Simulation summary

Q: What does LDA give for a neutral Se-on-Mg antisite (site 2 of 4) in ordered MgSe₀.₇₅Te₀.₂₅ (Cm, No. 8) (32-atom cell, from the pure elements) (remark: doubtful: it includes the strain energy of another functional's geometry)?
A: The energy of formation is 3.55 eV.

Q: What does GGA-PBEsol give for a neutral Si-site vacancy (next to 4 Pt and 2 Ti) in Ti₄Pt₃NiSi₈ (Pm, No. 6) (32-atom cell, from the pure elements) (remark: doubtful: it includes the strain energy of another functional's geometry)?
A: The energy of formation is 1.87 eV.

Q: What does MACE-MPA-0 (machine-learned potential) give for neutral interstitial N in Hf₂N₂O (I4/mmm, No. 139) (25-atom cell, from the pure elements)?
A: The energy of formation is 1.81 eV.

Task: estimate the MACE-MPA-0 (machine-learned potential) result for a neutral In-site vacancy (site 1 of 6) in In₆P₄SbAs (Pm, No. 6) (24-atom cell, from the pure elements).
Answer: energy of formation 2.98 eV

Q: What does MACE-MPA-0 (machine-learned potential) give for a neutral Zr-site vacancy in ordered Hf₀.₅Zr₀.₅O₂ (P4̄m2, No. 115) (24-atom cell, from the pure elements)?
A: The energy of formation is 15.64 eV.

Task: estimate the GGA-PBE result for a neutral H-site vacancy (next to 2 Cs and 4 Rb) in ordered Cs₀.₂₅Rb₀.₇₅H (Pm3̄m, No. 221) (32-atom cell, from the pure elements) (remark: doubtful: it includes the strain energy of another functional's geometry).
Answer: energy of formation 1.39 eV

Task: estimate the LDA result for a neutral Te vacancy (site 3 of 5) in Hg4ZnTe5 (Cm) (30-atom cell, from the pure elements) (remark: doubtful: it includes the strain energy of another functional's geometry).
Answer: energy of formation 2.90 eV

Task: estimate the r2SCAN+rVV10 result for the neutral O interstitial in ordered WSe₀.₂₅Te₁.₇₅ (Cm, No. 8) (24-atom cell, from the pure elements).
Answer: energy of formation -1.09 eV

Q: What does GGA-PBEsol give for a neutral Hf-on-Ti antisite in TiHfCN (R3m) (28-atom cell, from the pure elements)?
A: The energy of formation is -0.14 eV.

Q: What does PBE+D3(BJ) give for a neutral Mo-site vacancy (site 1 of 2) in WMo₂VS₈ (Cm, No. 8) (24-atom cell, from the pure elements)?
A: The energy of formation is 5.73 eV.

Q: What does r²SCAN give for a neutral Te vacancy (next to 2 Al, 1 Ga and 1 In) in AlIn3Ga2Te4S4 (Pm) (28-atom cell, from the pure elements)?
A: The energy of formation is 0.67 eV.

Task: estimate the MACE-MPA-0+D3(BJ) (machine-learned potential) result for a neutral As-on-Al antisite (site 2 of 2) in Al₂BAs₃ (P3m1, No. 156) (24-atom cell, from the pure elements).
Answer: energy of formation 1.45 eV

Q: What does GGA-PBEsol give for a neutral O vacancy in calcite-type InBO3 (R-3c) (40-atom cell, from the pure elements) (remark: doubtful: it includes the strain energy of another functional's geometry)?
A: The energy of formation is 5.61 eV.

Task: estimate the r2SCAN+D3(BJ) result for a neutral Mo-site vacancy (site 1 of 2) in Mo₃ReS₈ (Imm2, No. 44) (24-atom cell, from the pure elements) (remark: doubtful: it includes the strain energy of another functional's geometry).
Answer: energy of formation 6.55 eV

Task: estimate the MACE-MPA-0 (machine-learned potential) result for a neutral O-site vacancy (site 1 of 3) in ordered Ta₀.₂₅Nb₀.₇₅O₂ (Cmmm, No. 65) (24-atom cell, from the pure elements).
Answer: energy of formation 5.33 eV

Task: estimate the r²SCAN result for a neutral Si-on-Ge antisite (next to 4 Ge) in ordered Ge₀.₄Si₀.₆ (R3m, No. 160) (40-atom cell, Si-rich) (remark: doubtful: it includes the strain energy of another functional's geometry).
Answer: energy of formation 0.10 eV

Task: estimate the GGA-PBE result for a neutral Ag-site vacancy in rock-salt silver(I) bromide (Fm3̄m, No. 225) (32-atom cell, Ag-rich).
Answer: energy of formation 0.28 eV

Q: What does GGA-PBEsol give for a neutral Zn-on-Be antisite (site 2 of 2) in Be₃ZnO₄ (I4̄2m, No. 121) (under +0.5% of biaxial strain in the (001) plane, 32-atom cell, from the pure elements)?
A: The energy of formation is 3.00 eV.

Q: What does GGA-PBEsol give for the neutral F interstitial in Ga₃AsN₂ (Cmc2₁, No. 36) (36-atom cell, from the pure elements)?
A: The energy of formation is -0.94 eV.

Q: What does GGA-PBE give for a neutral Si-site vacancy (site 4 of 8) in Si₈C₇Ge (Pm, No. 6) (32-atom cell, from the pure elements)?
A: The energy of formation is 4.36 eV.

Q: What does r2SCAN+SOC give for a neutral F interstitial in Ga7As3Sb4 (P1) (28-atom cell, from the pure elements) (remark: doubtful: it includes the strain energy of another functional's geometry)?
A: The energy of formation is -2.21 eV.

Task: estimate the SevenNet-0 (machine-learned potential) result for a neutral O-site vacancy (site 1 of 2) in trirutile-type magnesium tantalate (36-atom cell, from the pure elements).
Answer: energy of formation 5.84 eV

Q: What does rSCAN give for a neutral Bi interstitial in Sr4Bi3 (I-43d) (28-atom cell, Sr-rich) (remark: doubtful: it includes the strain energy of another functional's geometry)?
A: The energy of formation is 3.41 eV.

Q: What does GGA-PBEsol give for a neutral C vacancy (next to 3 Nb and 3 Zr) in ZrNb3C2N2 (P3m1) (32-atom cell, from the pure elements)?
A: The energy of formation is 1.46 eV.

Task: estimate the GGA-PBE result for a neutral Ni-on-Au antisite in NiAu (R3̄m, No. 166) (32-atom cell, Au-rich).
Answer: energy of formation -0.38 eV

Q: What does r²SCAN give for a neutral In-site vacancy (site 2 of 2) in Ni₆In₂BiSb (P2, No. 3) (30-atom cell, from the pure elements) (remark: doubtful: it includes the strain energy of another functional's geometry)?
A: The energy of formation is 2.62 eV.

Q: What does PET-MAD-S 1.6 (machine-learned potential) give for a neutral Sr-site vacancy in Sr₂Sc₂CAs₂ (P6̄m2, No. 187) (28-atom cell, from the pure elements)?
A: The energy of formation is 1.99 eV.

Task: estimate the GGA-PBE result for a neutral W-on-Nb antisite (site 3 of 3) in WNb₃S₇Se (P3m1, No. 156) (36-atom cell, from the pure elements) (remark: doubtful: it includes the strain energy of another functional's geometry).
Answer: energy of formation 0.51 eV

Task: estimate the GGA-PBEsol result for a neutral C-site vacancy (next to 6 Ti) in Ti₃VSi₂C₂ (P3m1, No. 156) (32-atom cell, from the pure elements).
Answer: energy of formation 2.74 eV

Task: estimate the SevenNet-l3i5 (machine-learned potential) result for a neutral As-on-Mg antisite in MgZn₂As₂P₄ (P4̄2m, No. 111) (36-atom cell, from the pure elements).
Answer: energy of formation 1.13 eV

Task: estimate the LDA result for a neutral Pb-site vacancy in a sheet of PbO (lead monoxide) (36-atom cell, O-rich) (remark: doubtful: it includes the strain energy of another functional's geometry).
Answer: energy of formation 1.71 eV

Task: estimate the LDA result for the neutral O interstitial in TaW₃S₄Se₄ (P3m1, No. 156) (36-atom cell, from the pure elements) (remark: doubtful: it includes the strain energy of another functional's geometry).
Answer: energy of formation -1.45 eV